Compound	Case	Theory	Remark	Dopant segregation energy referenced to the film's central layers (negative when segregation is favoured) [eV per Si]
unsupported (111) nanosheet comprising 6 cationic layers of orthorhombic Pca21-HfO₂	polar axis c, 1×2 cell, with 2 × (OH⁻ added on the positive face and H⁺ added on the negative face), doped with 1 Si for Hf per 90 Å² cell, dopants in the outermost cation layer at the polarization's positive face	LDA on r2SCAN+rVV10 geometries	the same calculation in r2SCAN+rVV10 missed its lab check	-1.600